According to hybrid DFT (HSE06), a (11-20) slab of hexagonal SnAuBa (P6_3/mmc) (4.7 Å film) (remark: doubtful: it includes the strain energy of another functional's geometry) has a surface formation energy of 0.63 J/m².

At the r²SCAN+D3(BJ) level, InGa3N2As2 (Cm) shows a heat of formation of -0.02 eV atom⁻¹.

According to DFT (PBEsol), monoclinic Cu4Pd (C2/m) (remark: doubtful: it relaxed to a cell whose proportions differ from the given one's by over 8%) has a DOS within ~0.2 eV of E_F of 0.323 states/eV per atom, a VRH shear modulus G of 55.10 GPa, an E_Hill of 149.7 GPa, an elastic stiffness coefficient c11 of 235.9 GPa, an elastic stiffness coefficient c12 of 135.2 GPa and an elastic stiffness coefficient c13 of 157.1 GPa.

At the hybrid DFT (HSE06) level, a neutral Si vacancy (site 1 of 3) in Ca4Au5Si3 (Cm) (36-atom cell, from the pure elements) (remark: doubtful: it includes the strain energy of another functional's geometry) shows an E_form of 1.40 eV.

At the HISS level, the point defect Pb_Ge in orthorhombic copper germanium selenide (1 in 5) (remark: doubtful: the average over energy may be far from the value at the Fermi level itself, and can even change the other way) shows a DOS within ~0.4 eV of E_F of 0.084 states/eV per atom.

At the r²SCAN+SOC level, the point defect Zn_Al (site 3 of 3) in monoclinic Al12Sr (C2/m) (1 in 24) shows a DOS within ~0.4 eV of E_F of 0.387 states/eV per atom.

According to DFT (PBEsol), a (11-20) slab of rhombohedral RuLa2Si (R3m) (8.4 Å film) has a surface formation energy of 1.04 J/m².

According to DFT (PBEsol), the point defect Ca_Mg in tetragonal ZrHf2Mg (P4mm) (1 in 9) has a substitutional energy of 0.89 eV.

At the DFT (LDA) level, UNi2In (Fm-3m) shows a volume of 15.8 Å³/atom.

According to DFT (PBEsol), rhombohedral In4NP3 (R3m) has a computed energy of the lowest unoccupied state relative to the highest occupied state of 0.000 eV.

At the r²SCAN+rVV10 level, a (11-20) slab of wurtsalt ZrZnN2 (8.2 Å film) shows a CBM depth below vacuum of 2.05 eV.

According to DFT (PBEsol), a (110) slab of orthorhombic AuIrLa3 (Cmcm) (11.9 Å film) has a work function Φ of 2.87 eV.